First-principles data

compound; space group; method; remark; enthalpy of mixing ΔH_mix from the P2/m end members K2AcBiTe4 and Cs2AcBiTe4 [meV atom⁻¹]
CsKAcBiTe4; No. 10; LDA; doubtful: it includes the strain energy of another functional's geometry; 26.37